DFT results

formula  space group  case  theory  remark  result
rhombohedral WSc6O12  R-3, no. 148  W antisite on the Sc site  HSE  -  triple donor level (2+/3+) above Ev 3.27 eV; triple donor level (2+/3+) below Ec 1.39 eV; double donor level (+/2+) above Ev 3.53 eV; double donor level (+/2+) below Ec 1.13 eV; donor level (0/+) above Ev 3.66 eV; donor level (0/+) below Ec 1.00 eV
ringwoodite (magnesium orthosilicate)  -  interstitial H atom  DD-RSH-CAM  -  transition level (−/+) above Ev 6.55 eV; transition level (−/+) below Ec 2.63 eV
rhombohedral indium gallium zinc oxide  R3m, no. 160  Cr-for-Ga substitution  DD-RSH-CAM  -  double donor level (+/2+) above Ev 0.38 eV; double donor level (+/2+) below Ec 4.08 eV; donor level (0/+) above Ev 1.71 eV; donor level (0/+) below Ec 2.76 eV
galena (PbS)  Fm-3m  interstitial Ta  r²SCAN+rVV10 with HSE06 band edges  further charges may be stable  transition level (4+/5+) above Ev 0.78 eV; transition level (4+/5+) below Ec 0.03 eV; transition level (3+/4+) above Ev 0.79 eV; transition level (3+/4+) below Ec 0.02 eV; triple donor level (2+/3+) above Ev 0.80 eV; triple donor level (2+/3+) below Ec 0.01 eV
monoclinic Hg2SrO2Cl2  P21/c, no. 14  F-for-O substitution, Wyck. 4e, frac. coords [0.33, 0.08, 1.0]  DD-RSH-CAM  -  transition level (−/+) above Ev 3.05 eV; transition level (−/+) below Ec 1.23 eV
monoclinic Zn2CdTe3  Cc, no. 9  N-for-Te substitution, Wyck. 4a, frac. coords. 0.11 0.42 0.37  r²SCAN+rVV10 with HSE06 band edges  -  acceptor level (−/0) above Ev 0.06 eV; acceptor level (−/0) below Ec 1.96 eV
orthorhombic MgCaSrSbAs  Cmc21, no. 36  La-for-Sr substitution  HSE  -  donor level (0/+) above Ev 1.54 eV; donor level (0/+) below Ec 0.02 eV
monoclinic Y3LaO6  C2, no. 5  interstitial H atom  r²SCAN with HSE06 band edges  further charges may be stable  transition level (−/+) above Ev 3.17 eV; transition level (−/+) below Ec 2.02 eV
tetragonal Ga2SbSe4  P4/nnc, no. 126  Se-site vacancy  r²SCAN+rVV10 with HSE06 band edges  -  transition level (0/2+) above Ev 0.79 eV; transition level (0/2+) below Ec 1.69 eV; transition level (2−/0) above Ev 1.44 eV; transition level (2−/0) below Ec 1.05 eV; triple acceptor level (3−/2−) above Ev 1.88 eV; triple acceptor level (3−/2−) below Ec 0.60 eV
Ag2GaAlSe4  I-4  interstitial H  HSE  -  transition level (−/+) above Ev 1.44 eV; transition level (−/+) below Ec 0.44 eV
rhombohedral SnCaF6  R-3, no. 148  interstitial H atom  r²SCAN with HSE06 band edges  -  transition level (−/+) above Ev 6.23 eV; transition level (−/+) below Ec 1.92 eV
silicon-I  -  substitutional Sb paired with a native Si interstitial  r²SCAN  Sb_Si–Si_i(+1) is lower with its parts further apart  double donor level (+/2+) above Ev 0.28 eV; donor level (0/+) above Ev 0.53 eV
orthorhombic Hf2MgO5  Cmcm, no. 63  native Hf interstitial  r²SCAN with HSE06 band edges  further charges may be stable  transition level (3+/4+) above Ev 4.35 eV; transition level (3+/4+) below Ec 2.10 eV; triple donor level (2+/3+) above Ev 4.41 eV; triple donor level (2+/3+) below Ec 2.04 eV; double donor level (+/2+) above Ev 4.88 eV; double donor level (+/2+) below Ec 1.57 eV
Ag2TeO3  P21/c  Te vacancy  r²SCAN with HSE06 band edges  further charges may be stable  donor level (0/+) above Ev 0.69 eV; donor level (0/+) below Ec 2.42 eV; triple acceptor level (3−/2−) above Ev 1.69 eV; triple acceptor level (3−/2−) below Ec 1.43 eV; transition level (4−/3−) above Ev 2.08 eV; transition level (4−/3−) below Ec 1.04 eV
rhombohedral InCdPSe  R3m, no. 160  Sn-for-In substitution  DD-RSH-CAM  -  donor level (0/+) above Ev 1.55 eV; donor level (0/+) below Ec 0.01 eV
monoclinic hafnia  P21/c, no. 14  Al-for-Hf substitution paired with a Si-for-Hf substitution  HSE  the host may rearrange around Al_Hf–Si_Hf(+1)  donor level (0/+) above Ev 0.59 eV; donor level (0/+) below Ec 5.10 eV
PbZrO4  I41/a  Pb vacancy  HSE  -  donor level (0/+) above Ev 1.75 eV; donor level (0/+) below Ec 1.22 eV; acceptor level (−/0) above Ev 1.95 eV; acceptor level (−/0) below Ec 1.02 eV
CsCdBr3  P63/mmc  interstitial H  DD-RSH-CAM  -  transition level (−/+) above Ev 3.68 eV; transition level (−/+) below Ec 2.06 eV
Ca4P6O19  P-1  N on O's site, site 2i at 0.39 0.73 0.72  r²SCAN with HSE06 band edges  -  donor level (0/+) above Ev 0.25 eV; donor level (0/+) below Ec 7.19 eV; acceptor level (−/0) above Ev 1.91 eV; acceptor level (−/0) below Ec 5.53 eV
monoclinic hafnium tetraiodide  C2/c, no. 15  Ho-for-Hf substitution  r²SCAN+rVV10 with HSE06 band edges  further charges may be stable; 4f levels left out  acceptor level (−/0) above Ev 1.12 eV; acceptor level (−/0) below Ec 1.74 eV
orthorhombic STO  Imma, no. 74  native O interstitial  r²SCAN with HSE06 band edges  further charges may be stable; By its imaginary polar vibration the perfect crystal would distort at 0 K, and these numbers are for the undistorted form  transition level (2−/0) above Ev 2.12 eV; transition level (2−/0) below Ec 1.26 eV
trigonal ZnMgSeS  P3m1, no. 156  Li-for-Zn substitution  DD-RSH-CAM  -  transition level (−/+) above Ev 0.90 eV; transition level (−/+) below Ec 2.75 eV
theta-aluminum oxide  C2/m, no. 12  Ga-for-Al substitution paired with a Si-for-Al substitution  r²SCAN  -  transition level (−/+) above Ev 4.94 eV
triclinic Zr2ON2  P1, no. 1  C-for-N substitution, Wyck. 1a, frac. coords. 0.98 1.0 0.74  HSE  -  triple donor level (2+/3+) above Ev 1.13 eV; triple donor level (2+/3+) below Ec 1.52 eV